DFT results

compound & symmetry & system & method & result \\
\hline
CuGeSbTeSe$_2$ & R3m & - & an independent-particle absorption spectrum (r²SCAN, shifted to HSE06's gap) & theoretical height of the onset of absorption above the band gap 0.16 eV; birefringence at 589 nm 1.656; refractive index at 589 nm 4.85 \\
YB2C4 & Cmmm & - & DFT-r2SCAN & formation energy -0.31 eV per atom \\
InTi$_2$O & P6$_3$/mmc & - & anisotropic Eliashberg theory in PBEsol & superconducting temperature by anisotropic Eliashberg theory 17.2 K \\
Si$_2$O$_3$ & R$\bar{3}$c & - & DFT-HSE06 & theoretical least direct gap 5.75 eV \\
AsP & Fm-3m & - & r²SCAN, from the Fermi surface & mean plasma frequency 9.74 eV \\
HgAsP & Pna2$_1$ & - & r²SCAN+rVV10 & bulk modulus 55 GPa \\
CdSbAs & Pna2$_1$ & - & DFT-HSE06 & theoretical band gap 1.20 eV \\
Ag$_4$Sr$_3$Ba$_3$Te$_{14}$ & P$\bar{3}$ & - & DFT-HSE06 & theoretical least direct gap 1.12 eV \\
GaInLa$_2$O$_6$ & P2$_1$/c & - & DFT-HSE06 & theoretical least direct gap 4.91 eV; density 7.18 g/cm³; energy above competing phases 43 meV/atom \\
ScTi3C4 & Pm-3m & (211) surface & DFT-r2SCAN & surface energy 2.14 J/m² \\
Zr$_2$YB$_6$ & P6/mmm & spin-orbit: if heavy & DFT-r2SCAN & resistivity at 300 K of a square wire 8 nm wide in r2SCAN, with any correction for spin-orbit coupling 23.2 μΩ cm \\
HgCl$_2$ & Cmce & temperature: 600, bands: hse06, doping: 21 & Boltzmann transport at a constant relaxation time (r²SCAN's bands fitted to HSE06's, with spin-orbit coupling) & peak power factor with electrons at 600 K for 10 fs 8.5 μW/(cm K²); peak power factor with electrons at 600 K for 10 fs along the best axis 9.8 μW/(cm K²); ratio of the best axis's peak power factor with electrons at 600 K to the worst axis's at that doping 1.4; Seebeck coefficient with 10²¹ holes per cm³ at 600 K from the bands alone 192 μV/K; conductivity mass with 10²¹ holes per cm³ at 600 K 2.55 mₑ; complexity factor with 10²¹ holes per cm³ at 600 K 2.3 \\